Computed values

- Cs2LiEuI6 in Fm-3m: r²SCAN+rVV10 average net Bader charge per Cs atom 0.86 e, average net Bader charge per Li atom 0.91 e, average net Bader charge per Eu atom 1.68 e, average net Bader charge per I atom -0.72 e
- Y6TaO12 in R-3: r²SCAN conduction-band density-of-states effective mass 6.0 m₀, effective density of states in the conduction band at room temperature 3.6e+20 per cm³, energy offset of the next same-spin conduction band 4.06 eV, hole eff. mass 7.3 m₀, hole density-of-states effective mass 8.8 m₀, effective valence band density of states (300 K) 6.5e+20 per cm³
- usovite-type Ba2CaCuFe2F14: r²SCAN+U magnetization M 0.45 μB/atom
- Ti10PtSb5 in I422: r²SCAN unscreened Drude plasma frequency ħω_p 1.94 eV, minimum principal-axis bare plasma energy ħω_p,min 1.30 eV, lowest plasmon excitation energy 17.77 eV, plasmonic figure of merit −ε′/ε″ at 633 nm 0.06, solar-weighted absorptance of an optically thick sample 46 %, visible transmittance T_vis at a film thickness of 10 nm 36 %